Computed values

According to AM05, Pt2Mo-type VNi2 (Immm) (+0.8% biaxial strain in the (010) plane) has a mean density of states in a window of roughly ±0.2 eV centred on EF of 0.882 states/eV per atom and a ⟨vF⟩ of 3.355 10⁵ m/s.
According to r²SCAN, LaPdGe2Si (I4mm) (+2% biaxial strain in the (100) plane) (remark: doubtful) has a strain energy per atom of 5.359 meV per atom.
According to PBEsol, NiCuAl₂ (R3m, no. 160) (remark: without LO-TO splitting) has a highest-frequency Γ mode without LO–TO splitting of 359 cm-1.
At the r²SCAN+D4 level, Mg2CdSe2Te (Cmc21) shows an atomic volume of 28.9 Å^3/atom.
According to r²SCAN+D3(BJ)+SOC, wurtz-stannite Ag₂CdSiS₄ (-2.4% (010) biaxial strain) has a strain energy per atom of 4.888 meV per atom and a mean in-plane stress σ∥ (positive = tensile) of -1.440 GPa.
At the PBEsol level, Sr2TlTaO6 (Fm-3m) shows an atomic volume of 14.3 Å^3/atom.
At the MACE-MPA-0 (machine-learned potential) level, CrSi (P2₁3, no. 198) shows a lowest zone-center optical phonon frequency (negative if imaginary) of 155.2 cm-1.
At the PBEsol level, MgCdZn₂S₄ (Cm, no. 8) shows an atomic volume of 21.3 Å^3/atom.
According to HSE06, K₂AcScSe₄ (P2/m, no. 10) has a calculated band gap of 2.66 eV.
According to r²SCAN, V₂Sn (I4/mmm, no. 139) (at a pressure of 3 GPa) has a lowest zone-center optical phonon frequency (negative if imaginary) of 189.3 cm-1.
According to BEEF-vdW, LaIn₂BiTe₄ (P2/m, no. 10) (+2.4% (001) biaxial strain) (remark: doubtful: so small a gap may close between the k-points) has a calculated band gap of 0.03 eV.
At the HSE06 level, Al₄CO₄ (Cmc2₁, no. 36) shows a calculated band gap of 5.18 eV.
At the r²SCAN level, CoAl (P4/mmm, no. 123) shows an atomic volume of 11.3 Å^3/atom.
At the PET-MAD-S 1.6 (machine-learned potential) level, HfZnIn2 (C2/m) shows an atomic volume of 19.8 Å^3/atom.
According to r²SCAN, MgYRhCu (F4̄3m, no. 216) has a mean density of states in a window of roughly ±0.2 eV centred on EF of 0.587 states/eV per atom, a ⟨vF⟩ of 5.784 10⁵ m/s, a polarization-averaged intraband plasma energy of 5.721 eV and a ρ0λ averaged over transport directions of 9.267 10⁻¹⁶ Ω m².
At the PET-OMat-S (machine-learned potential) level, Ta₂Ge₃ (I4/mmm, no. 139) shows an atomic volume of 16.7 Å^3/atom.